First-principles data

r²SCAN+rVV10 predicts that C12H8Cl2FeN4 (P21/c, #14) has a theoretical density of 1.81 g/cm^3. r²SCAN gives Sc3GeN (P4/mbm, #127) a ΔH_f of -1.3 eV atom⁻¹. r²SCAN gives Rb2NpF6 (P-31m, #162) a magnetic moment per atom of 0.3 Bohr magnetons per atom. r²SCAN predicts that La3Cu4Ge4 (Immm, #71) has a La 5d orbital occupancy per atom of 2.3, an occupied La 5d band center relative to the Fermi level of -2.49 eV, a La 4f orbital occupancy per atom of 0.2, an occupied La 4f band center relative to the Fermi level of -1.67 eV, a Cu 3d orbital occupancy per atom of 9.7 and an occupied Cu 3d band center relative to the Fermi level of -2.87 eV.